{"formula": "LaErCu2Si2", "sg": "P-3m1, #164", "xc": "r2SCAN meta-GGA", "formation energy per atom [eV per atom]": -0.7}
{"formula": "U2Fe2Ga", "sg": "P4/mbm, #127", "xc": "r2SCAN meta-GGA", "remark": "doubtful: it includes the strain energy of another functional's geometry", "formation energy per atom [eV per atom]": 0.0}
{"formula": "KBaSb", "sg": "F-43m", "xc": "DFT (PBEsol)", "formation energy per atom [eV per atom]": -0.8}
{"formula": "OsF2I2", "sg": "Cmmm, #65", "xc": "rVV10", "formation energy per atom [eV per atom]": -1.1}
{"formula": "Zr6RuIn2", "sg": "P-62m, #189", "xc": "DFT-LDA", "formation energy per atom [eV per atom]": -0.3}
{"formula": "In2GaAl2Sb5", "sg": "I-4m2, #119", "xc": "DFT-LDA", "remark": "doubtful: it includes the strain energy of another functional's geometry", "formation energy per atom [eV per atom]": -0.1}
{"formula": "Au3PSSe3", "sg": "Cm, #8", "xc": "DFT (PBEsol)", "formation energy per atom [eV per atom]": 0.0}
{"formula": "NdMgPO", "sg": "R-3m, #166", "xc": "DFT (PBEsol)", "formation energy per atom [eV per atom]": -2.0}
{"formula": "CoNiC2", "sg": "Pm, #6", "xc": "RPA@r2SCAN", "remark": "doubtful: it includes the strain energy of another functional's geometry", "formation energy per atom [eV per atom]": 0.7}
{"formula": "BeCd3Zn6S10", "sg": "Pm", "xc": "DFT (PBEsol)", "formation energy per atom [eV per atom]": -0.7}
{"formula": "Sr3VN3", "sg": "Cmcm, #63", "xc": "DFT (PBEsol)", "formation energy per atom [eV per atom]": -1.0}
{"formula": "Mo6Pt7", "sg": "R-3m, #166", "xc": "PET-OMat-S (machine-learned potential)", "formation energy per atom [eV per atom]": 0.0}
{"formula": "CdPbBiSb", "sg": "I2_12_12_1, #24", "xc": "DFT (PBEsol)", "formation energy per atom [eV per atom]": 0.2}
{"formula": "RhCu5", "sg": "C2/m, #12", "xc": "r2SCAN meta-GGA", "formation energy per atom [eV per atom]": 0.0}
{"formula": "SrMg2Ag2", "sg": "I4/mmm, #139", "xc": "r2SCAN meta-GGA", "formation energy per atom [eV per atom]": -0.2}
{"formula": "Ti3Au3Zn3Al2Ga", "sg": "P-1, #2", "case": "P-1 configuration, 44% heteroatomic pairs", "xc": "PET-OMAD-S (machine-learned potential)", "formation energy per atom [eV per atom]": -0.4}
{"formula": "MgLu2HfO6", "sg": "R3, #146", "xc": "MS0", "remark": "doubtful: it includes the strain energy of another functional's geometry", "formation energy per atom [eV per atom]": -3.5}
{"formula": "MgAgAlSe3", "sg": "Cm, #8", "case": "Cm configuration, 57% heteroatomic pairs", "xc": "SevenNet-l3i5+D3(BJ) (machine-learned potential)", "formation energy per atom [eV per atom]": -0.7}
{"formula": "ReTiSe4", "sg": "Cmmm, #65", "xc": "DFT (PBEsol)", "formation energy per atom [eV per atom]": -0.4}
{"formula": "Au2In2Bi", "sg": "P3m1, #156", "xc": "WC", "remark": "doubtful: it includes the strain energy of another functional's geometry", "formation energy per atom [eV per atom]": 0.0}
{"formula": "W2N3Br3", "sg": "Pm", "xc": "rVV10", "formation energy per atom [eV per atom]": -0.3}
{"formula": "Gd4BiSbO4", "sg": "P4/mmm, #123", "xc": "MACE-MPA-0 (machine-learned potential)", "formation energy per atom [eV per atom]": -2.8}
{"formula": "FeCoSn4", "sg": "I422, #97", "xc": "r2SCAN meta-GGA", "remark": "doubtful", "formation energy per atom [eV per atom]": 0.1}
{"formula": "LaIrNbO6", "sg": "P-31c, #163", "xc": "MS-B86bl", "remark": "doubtful: it includes the strain energy of another functional's geometry", "formation energy per atom [eV per atom]": -2.1}